free-standing (011) slab of polar orthorhombic (Pca21) Hf0.5Zr0.5O2 with 8 cation layers, P ∥ c, alternating Hf/Zr planes, 1 × (NH2⁻ on the P+ face, H⁺ on the P− face) adsorbed per 37 Å²; one-shot HSE06 on r2SCAN+rVV10 orbitals and geometries (remark: not checked against measurements; rough, as the bare film leaves this phase); NH3 uptake energy of the bare film, normalised to the number of charge pairs placed on its faces (negative if favourable): -0.150 eV